DFT results

## AuC2N3 in Cmcm, orthorhombic
DFT-r2SCAN results
calculated band gap: 2.62 eV

## AgCu2Sb in P4/mmm, tetragonal
DFT-HSE06 results
E_form: 0.04 eV/atom

## Al3BN4 in R3m, rhombohedral
DFT-HSE06 results
lattice parameter a: 2.974 Å
length of lattice vector c: 29.07 Å
crystal density: 3.305 g/cc
⟨d_NN⟩: 1.758 Å

## ordered CdS0.5Te0.5 in Pmc2_1, orthorhombic
Stillinger-Weber (force field) results
cell volume per atom: 29.1 Å3/atom

## InCuAu2 in Pmmn, orthorhombic
PET-OMAD-S (machine-learned potential) results
cell volume per atom: 16.6 Å3/atom

## ZrAl2SrO6 in R32, rhombohedral
SevenNet-l3i5 (machine-learned potential) results
cell volume per atom: 10.5 Å3/atom

## SrCaNi8Sn4 in I422
DFT-PBEsol results
density of states N(E) averaged over approximately E_F ± 0.4 eV: 0.715 states/eV per atom

## VTiHfSe6 in Cm, monoclinic, -3% uniaxial strain along [010]
rev-vdW-DF2 results
cell volume per atom: 21.7 Å3/atom

## PdNi2CuIn6 in Pm
SG4 results
density of states N(E) averaged over approximately E_F ± 0.2 eV: 0.263 states/eV per atom

## Sr3Al2O6 in I4/mmm, -2.4% biaxial strain in the (100) plane
LAK results
effective mass of electrons: 0.66 m0

## TaHf2Se6 in R-3, rhombohedral
OFR2 results
remark: doubtful: it includes the strain energy of another functional's geometry
E_form: -1.22 eV/atom

## CoMn7 in Fm-3m
PBEsol+DMFT results
remark: not the ground state
calculated band gap: 0.00 eV

## Zn3AuY2 in P4mm, tetragonal
DFT-r2SCAN results
density of states N(E) averaged over approximately E_F ± 0.2 eV: 0.610 states/eV per atom

## wurtzite ZnS in P63mc
DFT (LDA) results
calculated band gap: 2.22 eV
observed: band gap = 3.91 eV (2H, 2 K, gap at Gamma)

## BaYAs in I4/mmm
GAM results
cell volume per atom: 33.5 Å3/atom

## ZnCd2Mg2Te5 in Cm, monoclinic
DFT-HSE06 results
calculated band gap: 2.34 eV

## MoPt2S6 in C2/m, monoclinic
DFT (LDA) results
density of states N(E) averaged over approximately E_F ± 0.2 eV: 0.526 states/eV per atom
spin polarisation in the vicinity of the Fermi level: 35.26 %
maximum local spin moment: 0.947 μB

## Ba2TlSbO6 in R-3
DFT-PBEsol results
frequency of the lowest Γ-point optical mode (negative values denote imaginary frequencies): 36.56 cm-1

## GaScRbF7 in Amm2, orthorhombic, +2.4% uniaxial strain along [001], other dimensions held
WC results
calculated band gap: 4.51 eV

## Cu2HfSSe2 in C2/m, +2.4% uniaxial strain along [010]
MACE-MPA-0 (machine-learned potential) results
energy difference ΔE with respect to the unstrained lattice: 2.944 meV atom⁻¹
tension-positive uniaxial stress: 1.877 GPa

## RhIrMn3Se8 in Cm, monoclinic, at 4 GPa
DFT-HSE06 results
remark: not the ground state
total magnetic moment per atom: 0.85 μ_B/atom

## Sr2GeO2Te2 in C2/m, monoclinic, at 1.5 GPa
DFT-HSE06 results
longest Sr bond length in the first coordination shell: 2.559 Å
dilatation ΔV/V: -3.053 %

## Hf2Ta3Si4 in P21/c
DFT-PBEsol results
E_form: -0.83 eV/atom

## C20H12F2N4O4 in C2/c, +0.5% biaxial strain in the (100) plane
rVV10 results
calculated band gap: 1.45 eV